Simulation summary

| Crystal | Space group | Theory | Result |
|---|---|---|---|
| rhombohedral NaAgF6 | No. 148 | LDA | Voigt–Reuss–Hill shear modulus 11.34 GPa; Young's modulus (Voigt–Reuss–Hill average) 30.94 GPa; C11 55.68 GPa; C12 29.99 GPa; C13 29.89 GPa |
| orthorhombic BaAuSi | No. 51 | PBEsol | Voigt–Reuss–Hill shear modulus 25.71 GPa; Young's modulus (Voigt–Reuss–Hill average) 67.29 GPa; directionally averaged bare plasma frequency 3.812 eV; ⟨ρλ⟩ (orientational average) 22.19 10⁻¹⁶ Ω m²; ν_H 0.309; speed of sound (longitudinal, polycrystalline) 3.480 km s⁻¹ |
| orthorhombic HgZn3SeTe3 | No. 38 | PBEsol | Voigt–Reuss–Hill shear modulus 20.13 GPa; Young's modulus (Voigt–Reuss–Hill average) 53.16 GPa; ν_H 0.321; speed of sound (longitudinal, polycrystalline) 3.466 km s⁻¹; shear sound speed (polycrystalline) 1.780 km s⁻¹; Θ_D (elastic) 195.3 K |
| orthorhombic Mn6Ga2SnSi3 | No. 65 | MACE-MPA-0 (machine-learned potential) | Voigt–Reuss–Hill shear modulus 52.44 GPa; Young's modulus (Voigt–Reuss–Hill average) 135.3 GPa; ω_max(Γ) of the simulation cell 286.7 cm⁻¹; ΔH_mix relative to Mn2GaSi (P4/mmm) and Mn2SnSi (P4/mmm) 4.394 meV per atom; ν_H 0.290; speed of sound (longitudinal, polycrystalline) 5.005 km s⁻¹ |